Simulation summary

## CaY5Se6 (calcium yttrium selenide) (C2/m)
r²SCAN results
daylight transmittance of a 10 nm film: 83 %
hyperbolic window width: 0.00 eV
absorptive part ε2 of the interband dielectric function averaged from 800 to 2500 nm: 9.4